rhombohedral Y8SbTe4Se3 (R-3m), 121Sb Mössbauer spectrum by r2SCAN+rVV10 → Sb isomer shift δ (vs. InSb) 1.76 mm/s, quadrupolar coupling constant at the Sb nucleus 0.26 mm/s, Sb-site Vzz -0.60 ×10²¹ V/m², EFG asymmetry (Sb) 0.00
monoclinic CuGeSbO5 (C2/c), 121Sb Mössbauer spectrum by r2SCAN → Sb isomer shift δ (vs. InSb) 7.47 mm/s, quadrupolar coupling constant at the Sb nucleus -3.51 mm/s, Sb-site Vzz 8.01 ×10²¹ V/m², EFG asymmetry (Sb) 0.47
orthorhombic SnVSb (Fddd), 121Sb Mössbauer spectrum by r2SCAN → Sb isomer shift δ (vs. InSb) -0.54 mm/s, quadrupolar coupling constant at the Sb nucleus 10.04 mm/s, Sb-site Vzz -22.9 ×10²¹ V/m², EFG asymmetry (Sb) 0.38
Na4Au2BiSb (Amm2), 121Sb Mössbauer spectrum by r2SCAN+rVV10 → Sb isomer shift δ (vs. InSb) 0.75 mm/s, quadrupolar coupling constant at the Sb nucleus 6.27 mm/s, Sb-site Vzz -14.3 ×10²¹ V/m², EFG asymmetry (Sb) 0.28
KCo2SbCl8 (R-3), 121Sb Mössbauer spectrum by r2SCAN+rVV10 → Sb isomer shift δ (vs. InSb) -10.59 mm/s, quadrupolar coupling constant at the Sb nucleus 0.29 mm/s, Sb-site Vzz -0.66 ×10²¹ V/m², EFG asymmetry (Sb) 0.00
YScSb (I4/mmm), 121Sb Mössbauer spectrum by r2SCAN+rVV10 → Sb isomer shift δ (vs. InSb) 2.05 mm/s, quadrupolar coupling constant at the Sb nucleus -0.76 mm/s, Sb-site Vzz 1.73 ×10²¹ V/m², EFG asymmetry (Sb) 0.00
hexagonal Pd2La2GeSb (P-6m2), 121Sb Mössbauer spectrum by r2SCAN → Sb isomer shift δ (vs. InSb) 1.96 mm/s, quadrupolar coupling constant at the Sb nucleus 4.52 mm/s, Sb-site Vzz -10.3 ×10²¹ V/m², EFG asymmetry (Sb) 0.00
tetragonal AgLa2Sb (P4/mmm), 121Sb Mössbauer spectrum by r2SCAN+rVV10 → Sb isomer shift δ (vs. InSb) 0.99 mm/s, quadrupolar coupling constant at the Sb nucleus 3.45 mm/s, Sb-site Vzz -7.87 ×10²¹ V/m², EFG asymmetry (Sb) 0.00
monoclinic MnCa2SbO6 (P21/m), 121Sb Mössbauer spectrum by r2SCAN → Sb isomer shift δ (vs. InSb) 8.03 mm/s, quadrupolar coupling constant at the Sb nucleus 5.27 mm/s, Sb-site Vzz -12.0 ×10²¹ V/m², EFG asymmetry (Sb) 0.82
anti-Th3P4-type Nd4Sb3, 121Sb Mössbauer spectrum by r2SCAN+rVV10 → Sb isomer shift δ (vs. InSb) 1.41 mm/s, quadrupolar coupling constant at the Sb nucleus -3.52 mm/s, Sb-site Vzz 8.03 ×10²¹ V/m², EFG asymmetry (Sb) 0.00
tetragonal Zn2Zr5Sb (I4/mcm), 121Sb Mössbauer spectrum by r2SCAN → Sb isomer shift δ (vs. InSb) 2.39 mm/s, quadrupolar coupling constant at the Sb nucleus -2.11 mm/s, Sb-site Vzz 4.82 ×10²¹ V/m², EFG asymmetry (Sb) 0.00
monoclinic TlSbO2 (C2/c), 121Sb Mössbauer spectrum by r2SCAN+rVV10 → Sb isomer shift δ (vs. InSb) -1.51 mm/s, quadrupolar coupling constant at the Sb nucleus 14.67 mm/s, Sb-site Vzz -33.5 ×10²¹ V/m², EFG asymmetry (Sb) 0.40
Y3SbSe2 (P-3m1), 121Sb Mössbauer spectrum by r2SCAN+rVV10 → Sb isomer shift δ (vs. InSb) 1.66 mm/s, quadrupolar coupling constant at the Sb nucleus -1.07 mm/s, Sb-site Vzz 2.44 ×10²¹ V/m², EFG asymmetry (Sb) 0.00
cubic NiGdSb, 121Sb Mössbauer spectrum by r2SCAN → Sb isomer shift δ (vs. InSb) 1.94 mm/s, quadrupolar coupling constant at the Sb nucleus 0.03 mm/s, Sb-site Vzz -0.069 ×10²¹ V/m², EFG asymmetry (Sb) 0.00
MgAg6Sb (P4/mmm), 121Sb Mössbauer spectrum by r2SCAN → Sb isomer shift δ (vs. InSb) -1.35 mm/s, quadrupolar coupling constant at the Sb nucleus 5.90 mm/s, Sb-site Vzz -13.5 ×10²¹ V/m², EFG asymmetry (Sb) 0.00
hexagonal Ba5Sb3Cl (P63/mcm), 121Sb Mössbauer spectrum by r2SCAN+rVV10 → Sb isomer shift δ (vs. InSb) 1.12 mm/s, quadrupolar coupling constant at the Sb nucleus -2.84 mm/s, Sb-site Vzz 6.47 ×10²¹ V/m², EFG asymmetry (Sb) 0.86